Within r2SCAN+rVV10 shifted to the HSE06 gap, C12H6F4 (space group P-1, No. 2) is found to have a V-number of 10.
Within r2SCAN shifted to the HSE06 gap, rubidium palladium fluoride (Rb2PdF5) (space group P4/mmm, No. 123) is found to have a V-number of 3.6.
ordered Cs0.5K0.5BrF (space group I4mm, No. 107) was studied in r2SCAN+rVV10 shifted to the HSE06 gap, where its V-number equals 21.
C14H11BrClNO (space group P-1, No. 2) was studied in r2SCAN+rVV10 shifted to the HSE06 gap, where its V-number equals 5.8.
RbBr6Cl (space group P1, No. 1) was studied in r2SCAN+rVV10 shifted to the HSE06 gap, where its V-number equals 7.4.
Within r2SCAN+rVV10 shifted to the HSE06 gap, C12H12Cl2N2O3 (space group P-1, No. 2) is found to have a V-number of 7.0.
Hg2SbF5 (space group P1, No. 1) was studied in r2SCAN+rVV10 shifted to the HSE06 gap, where its V-number equals 9.4.